DFT results

When CaK$_2$Se$_4$Sn (I-42m) is calculated with r²SCAN+rVV10 shifted to the HSE06 gap, the E$_{onset}$ (direct absorption, α = 1/μm) is 2.97 eV, the calculated excess of the optical onset over the energy gap is 0.09 eV, the E$_{onset}$ (direct absorption, α = 10/μm) is 3.28 eV, the α$_{dir}$(589 nm) is 0.00 per μm and the photovoltaic efficiency limit of a 0.5 μm film from direct optical transitions is 4.8 %.

When BaCu4TiO(PO4)4 (P4212) is calculated with r²SCAN shifted to the HSE06 gap, the E$_{onset}$ (direct absorption, α = 1/μm) is 4.28 eV, the calculated excess of the optical onset over the energy gap is 0.06 eV, the E$_{onset}$ (direct absorption, α = 10/μm) is 4.38 eV, the α$_{dir}$(589 nm) is 0.00 per μm and the photovoltaic efficiency limit of a 0.5 μm film from direct optical transitions is 0.0 %.

When Ba$_7$Cl$_2$H$_{12}$ (P-6) is calculated with r²SCAN shifted to the HSE06 gap, the E$_{onset}$ (direct absorption, α = 1/μm) is 4.50 eV, the calculated excess of the optical onset over the energy gap is 0.04 eV, the E$_{onset}$ (direct absorption, α = 10/μm) is 4.96 eV, the α$_{dir}$(589 nm) is 0.00 per μm and the photovoltaic efficiency limit of a 0.5 μm film from direct optical transitions is 0.0 %.

We ran r²SCAN shifted to the HSE06 gap on Li2ZnSnS4 (Pc) and found that its E$_{onset}$ (direct absorption, α = 1/μm) is 3.41 eV, its calculated excess of the optical onset over the energy gap is 0.04 eV, its E$_{onset}$ (direct absorption, α = 10/μm) is 3.86 eV, its α$_{dir}$(589 nm) is 0.00 per μm and its photovoltaic efficiency limit of a 0.5 μm film from direct optical transitions is 1.7 %.

When delafossite AgLuO$_2$ is calculated with r²SCAN shifted to the HSE06 gap, the E$_{onset}$ (direct absorption, α = 1/μm) is 4.40 eV, the calculated excess of the optical onset over the energy gap is 0.90 eV, the E$_{onset}$ (direct absorption, α = 10/μm) is 4.62 eV, the α$_{dir}$(589 nm) is 0.00 per μm and the photovoltaic efficiency limit of a 0.5 μm film from direct optical transitions is 0.0 %.

When BiBr$_6$K$_2$Na (P2$_1$/c) is calculated with r²SCAN shifted to the HSE06 gap with spin–orbit coupling, the E$_{onset}$ (direct absorption, α = 1/μm) is 3.30 eV, the calculated excess of the optical onset over the energy gap is 0.01 eV, the E$_{onset}$ (direct absorption, α = 10/μm) is 3.32 eV, the α$_{dir}$(589 nm) is 0.00 per μm and the photovoltaic efficiency limit of a 0.5 μm film from direct optical transitions is 2.3 %.

We ran r²SCAN shifted to the HSE06 gap on B$_2$K$_2$O$_6$Pu (R-3m) and found that its E$_{onset}$ (direct absorption, α = 1/μm) is 3.29 eV, its calculated excess of the optical onset over the energy gap is 0.52 eV, its E$_{onset}$ (direct absorption, α = 10/μm) is 5.42 eV, its α$_{dir}$(589 nm) is 0.00 per μm and its photovoltaic efficiency limit of a 0.5 μm film from direct optical transitions is 2.1 %.

When FeO$_5$Se$_2$ (Pbcn) is calculated with r²SCAN+U shifted to the HSE06 gap, the E$_{onset}$ (direct absorption, α = 1/μm) is 2.98 eV, the calculated excess of the optical onset over the energy gap is 0.15 eV, the E$_{onset}$ (direct absorption, α = 10/μm) is 4.67 eV, the α$_{dir}$(589 nm) is 0.00 per μm and the photovoltaic efficiency limit of a 0.5 μm film from direct optical transitions is 3.9 %.

We ran r²SCAN+rVV10 shifted to the HSE06 gap on CsTlGa2Br8 (R-3) and found that its E$_{onset}$ (direct absorption, α = 1/μm) is 4.56 eV, its calculated excess of the optical onset over the energy gap is 0.18 eV, its E$_{onset}$ (direct absorption, α = 10/μm) is 4.94 eV, its α$_{dir}$(589 nm) is 0.00 per μm and its photovoltaic efficiency limit of a 0.5 μm film from direct optical transitions is 0.0 %.

We ran r²SCAN shifted to the HSE06 gap on F$_5$LuPb (C2/c) and found that its E$_{onset}$ (direct absorption, α = 1/μm) is 6.76 eV, its calculated excess of the optical onset over the energy gap is 0.24 eV, its E$_{onset}$ (direct absorption, α = 10/μm) is 7.00 eV, its α$_{dir}$(589 nm) is 0.00 per μm and its photovoltaic efficiency limit of a 0.5 μm film from direct optical transitions is 0.0 %.

We ran r²SCAN+U+rVV10 shifted to the HSE06 gap on Cl$_2$H$_6$N$_2$Ni (C2/m) and found that its E$_{onset}$ (direct absorption, α = 1/μm) is 4.40 eV, its calculated excess of the optical onset over the energy gap is 0.02 eV, its E$_{onset}$ (direct absorption, α = 10/μm) is 5.08 eV, its α$_{dir}$(589 nm) is 0.00 per μm and its photovoltaic efficiency limit of a 0.5 μm film from direct optical transitions is 0.0 %.

When EuGeLi$_2$O$_2$S$_2$ (C2) is calculated with r²SCAN shifted to the HSE06 gap, the E$_{onset}$ (direct absorption, α = 1/μm) is 2.83 eV, the calculated excess of the optical onset over the energy gap is 0.11 eV, the E$_{onset}$ (direct absorption, α = 10/μm) is 3.14 eV, the α$_{dir}$(589 nm) is 0.00 per μm and the photovoltaic efficiency limit of a 0.5 μm film from direct optical transitions is 6.5 %.

When BCa$_2$FN$_2$ (Pnma) is calculated with r²SCAN shifted to the HSE06 gap, the E$_{onset}$ (direct absorption, α = 1/μm) is 4.71 eV, the calculated excess of the optical onset over the energy gap is 0.58 eV, the E$_{onset}$ (direct absorption, α = 10/μm) is 4.91 eV, the α$_{dir}$(589 nm) is 0.00 per μm and the photovoltaic efficiency limit of a 0.5 μm film from direct optical transitions is 0.0 %.

We ran r²SCAN+U shifted to the HSE06 gap on BaMnMoO$_6$ (P312) and found that its E$_{onset}$ (direct absorption, α = 1/μm) is 3.46 eV, its calculated excess of the optical onset over the energy gap is 0.07 eV, its E$_{onset}$ (direct absorption, α = 10/μm) is 3.93 eV, its α$_{dir}$(589 nm) is 0.00 per μm and its photovoltaic efficiency limit of a 0.5 μm film from direct optical transitions is 1.4 %.

We ran r²SCAN shifted to the HSE06 gap on Al$_{11}$LaO$_{19}$Zn (P6$_3$mc) and found that its E$_{onset}$ (direct absorption, α = 1/μm) is 7.03 eV, its calculated excess of the optical onset over the energy gap is 0.19 eV, its E$_{onset}$ (direct absorption, α = 10/μm) is 7.41 eV, its α$_{dir}$(589 nm) is 0.00 per μm and its photovoltaic efficiency limit of a 0.5 μm film from direct optical transitions is 0.0 %.

We ran r²SCAN shifted to the HSE06 gap on NaAsTeO6 (P-31c) and found that its E$_{onset}$ (direct absorption, α = 1/μm) is 5.18 eV, its calculated excess of the optical onset over the energy gap is 0.41 eV, its E$_{onset}$ (direct absorption, α = 10/μm) is 5.69 eV, its α$_{dir}$(589 nm) is 0.00 per μm and its photovoltaic efficiency limit of a 0.5 μm film from direct optical transitions is 0.0 %.